Calculated properties

When orthorhombic Pt₂SnSi in Pmn2₁, #31 (-1% (001) biaxial strain) is calculated with r²SCAN, the longest distance from Pt to its first shell of neighbours is 2.989 Å and the strain normal to the (001) plane is 0.984 %.
When rhombohedral La₂ScAlO₆ in R-3, #148 (+1% axial strain along [1-100] at fixed cross-section) is calculated with PBEsol, the mean electron effective mass is 1.12 electron masses.